| Crystal | System | Method | Remark | Result |
|---|---|---|---|---|
| isolated slab with 6 metal-atom layers built from bulk P21/c HfO₂ in the (1̄11) orientation | 2×1 cell, bare, doped with 2 Al for Hf and 1 O vacancy per 87 Å² cell, dopants in the outermost cation layer | one-shot HSE06 on r2SCAN+rVV10 orbitals and geometries | not checked against measurements | reaction energy for Al doping from corundum with monoclinic HfO₂ as the by-product 0.713 eV per Al |
| substrate-free ZrO₂ film with a thickness of 6 cation layers, cut parallel to the (001) plane of the polar Pca21 crystal | polar axis c, 1×2 cell, with 2 × (OH⁻ added on the positive face and H⁺ added on the negative face), doped with 1 Al for Zr and 1 interstitial H per 53 Å² cell, dopants in the middle layers | LDA on r2SCAN+rVV10 geometries | not checked against measurements | energy of solution of aluminum from corundum and H₂O, forming monoclinic ZrO₂ 0.412 eV per Al |